Computed values

compound, space group, case, method, remark, result
"one Ir adatom at the A step of Co(0001), the step with a square microfacet", -, -, transition-state theory on RPBE, the same calculation in r2SCAN+rVV10 missed its lab check on barriers, per-path rate constant for interlayer hopping down the step at 25 °C 5.8e-05 s⁻¹; per-path rate constant for interlayer hopping down the step at 100 °C 0.12 s⁻¹; per-path rate constant for interlayer hopping down the step at 250 °C 760 s⁻¹; per-path rate constant for interlayer hopping down the step at 400 °C 95000 s⁻¹
the reaction CC(O)CO* → CC(C)O* + O* on Mo(111), -, -, rev-vdW-DF2, this method missed its lab check, activation energy from the adsorbed reactant 0.81 eV
gaseous Ti(SMe)4, -, name: tetrakis(methanethiolato)titanium, ωB97M-V//ωB97X-D3(BJ), -, S 3p character of the vertically ionized orbital 86 %; Ti 3d character of the vertically ionized orbital 6 %; H 1s character of the vertically ionized orbital 5 %; root-mean-square (RMS) radius of the orbital from which the electron is removed in vertical ionization 2.1 Å
F⁻-assisted hydrolysis of the Si–N bond in the silicon nitride cluster model Si(NHSiH3)2F-NHSiH3 in aqueous solution, -, "associative pathway, 3 additional explicit waters, etchant concentration 1 mol/L", LC-ωPBE-D3(BJ)/SMD//B3LYP-D4, "this method missed its lab check; in ωB97M-V/SMD it lies below a neighboring minimum, so is no barrier from that side", Gibbs free energy of TS3 (Si-N bond cleavage) relative to the separated reactants at 25 °C 24.6 kJ mol⁻¹
a-Al2O3/a-InGaZnO4 interface with a nearby oxygen vacancy, -, "0.7 Å into the amorphous InGaZnO4 from interface 2, total charge +2, reaction: H in the O vacancy + H on a nearby anion → the vacancy + H2", r²SCAN, "one path at one site in one model; may include a change elsewhere in the stack; only H's modes are counted, with one too many at the saddle; not checked against measurements", "ZPE(TS) − ZPE(initial state), H isotope -0.132 eV; ZPE correction to E_a,fwd with D in place of H -0.093 eV; ΔZPE of the reverse barrier with hydrogen -0.044 eV; ZPE correction to the reverse activation energy (D) -0.031 eV; ZPE(final state) − ZPE(initial state), H isotope -0.088 eV; ΔZPE of reaction for D -0.062 eV"
amorphous WO3 with 4.1 OH per nm² (a model of tungsten's native oxide), -, "reaction O-H* + Ru(acac)2(CO)2 → O-Ru(acac)(CO)2* + Hacac (Ru(acac)2(CO)2 = bis(acetylacetonato)dicarbonylruthenium), 1.46 nm² cell", optB88-vdW//r2SCAN+rVV10, r2SCAN+rVV10 missed its lab check on barriers; a higher saddle may lie on the way; one patch of a glass that a learned potential made; the saddle covers only part of the step, E_a from the adsorbed state 0.95 eV; apparent activation energy relative to the separated reactants -0.55 eV
H_i in a-In-Ga-O (In:Ga = 1:2), -, "180-atom supercell, sample 8, E_F at the CBM, referenced to ½H2", r²SCAN, a learned potential made the glass; not checked against measurements, "formation energy of the energetically most favourable site, charge +1 -1.15 eV; formation energy of the charge -1 defect at its most stable site, with only hydrides counted in the -1 state 0.94 eV"
the reaction CCHCHCHCH(C)O* → CHCHCHC* + CCHO* on Ru(10-11), -, -, RPBE//rev-vdW-DF2, -, activation energy from the adsorbed reactant 0.43 eV
a Si vacancy near the interface of SiO2 on Si(110), -, "4.7 Å into the Si from interface 1, at a site bonded to 4 Si", HISS, one site in one model; a nearby site is lower; a lower state of another sort isn't counted; the same calculation in HSE06 missed its lab check, effective U for charge state +1 0.26 eV; effective U for charge state 0 0.81 eV
alpha-Al2O3, #167, "(C_O + C_O) complex, charge -2, atom: C with 4 Al at 1.86 to 2.20 Å and 1 C at 1.90 Å, part of the defect", HSE06 ΔSCF on r2SCAN geometries, such values missed their lab check, C 1s binding energy minus that of carbon substituting for aluminum in charge state +1 -12.52 eV
formation of the PF3⁺/CuCl⁻ ion pair in electron collisions with free CuCl(PF3) molecules, -, -, PBE0-D3(BJ)//ωB97X-D3(BJ), not checked against measurements, 0 K thermochemical threshold energy 11.40 eV
N_O in a-Ga2O3, -, "in place of an O atom that had three Ga nearest neighbors at 1.86, 1.86 and 1.91 Å", DD-PBE0, "a learned potential made the glass; not checked against measurements, and a related check on crystals missed; a single hole may be bound too weakly; one site in one model; includes a lasting rearrangement of the glass", E_c − ε(+1/0) 1.15 eV; ε(+1/0) − E_v 3.83 eV